DFT results

We ran PBEsol on the (110) surface of Pd2InAl (P4/mmm) (4.3 Å film) (remark: doubtful) and found that its workfunction is 4.66 eV.

We ran AM05 on orthorhombic Ga2InTlPd8Nb4 (#69) and found that its electronic density of states near the Fermi level (within about 0.4 eV) is 0.674 states/eV per atom.

When tetragonal Sn2La2Sr (#127) is calculated with AM05, the calculated band gap is 0.00 eV.

We ran HSE06 on monoclinic BiPd4Sr2Sb (#15) and found that its electronic density of states near the Fermi level (within about 0.4 eV) is 0.333 states/eV per atom.